Simulation summary

Formula & Symmetry & Method & States at the Fermi level per eV per atom of its element (La 5d) & States at the Fermi level per eV per atom of its element (La 4f) & States at the Fermi level per eV per atom of its element (Ni 3d) & States at the Fermi level per eV per atom of its element (Ag 4d) & States at the Fermi level per eV per atom of its element (C 2p) \\
\hline
AgCLa2Ni & P4/mmm & DFT (r2SCAN) & 1.09 & 0.11 & 0.73 & 0.070 & 0.30 \\